## GaBP₂ (space group P3m1), +2% uniaxial strain along [0001]
WC results
theoretical E_g: 0.2 eV

## Pb₃ZrTi₂O₉ (space group P4/mmm)
PBE0 results
theoretical E_g: 3.6 eV

## IrPt₃Si₄ (space group Pm), -2.4% biaxial strain in the (010) plane
DFT-r2SCAN results
theoretical E_g: 0.0 eV

## InGa₃Al₂Sb₆ (space group Cm)
DFT-PBE results
theoretical E_g: 0.3 eV

## ZnLa₂P₂Te (space group P-6m2), +0.75% biaxial strain in the (0001) plane
PBE0@PBE results
theoretical E_g: 2.6 eV

## Tl2Ga2SSe3 (space group P3m1), at 1 GPa
DFT-HSE06 results
remark: doubtful: the step to a band edge, which was taken from another method's bands, may not hold here
theoretical E_g: 0.5 eV

## Cs₂AuScCl₆ (space group Pmn2₁), at 4 GPa
DFT-PBE results
theoretical E_g: 1.3 eV

## HfO₂ (space group C2/m)
HSE06@PBE results
theoretical E_g: 6.8 eV
observed: HfO2 (phase not stated): band gap = 5.68 eV (approximate value)

## TaReS₂Te₂ (space group Imm2), +3% biaxial strain in the (010) plane, other dimensions held
DFT-PBEsol results
theoretical E_g: 0.0 eV

## LuAg2GaO4 (space group P-1), P-1 order
PBEsol0 results
theoretical E_g: 3.2 eV

## Ta2TiVC4 (space group C2/m)
DFT-PBEsol results
theoretical E_g: 0.0 eV

## Al₆P₅As (space group Cm), on the lattice of Ga6P5As
HSEsol results
theoretical E_g: 2.1 eV

## Mg3Hg3S5Se (space group P3m1)
revPBE results
theoretical E_g: 0.4 eV

## SbGaAs₂ (space group Pm)
RPBE+D3 results
theoretical E_g: 0.0 eV

## CuPt-ordered In₀.₅Ga₀.₅P, at 4.5 GPa
mBJ results
theoretical E_g: 1.9 eV
observed: In0.5Ga0.5P (R3m) at ambient pressure: band gap = 1.8 eV (spontaneously ordered sample, approximate value)

## AlF₃ (space group Pm-3m), -2% biaxial strain in the (001) plane
DFT-PBEsol results
theoretical E_g: 7.9 eV
observed: unstrained AlF3 (R-3c): band gap = 11.0 eV (approximate value)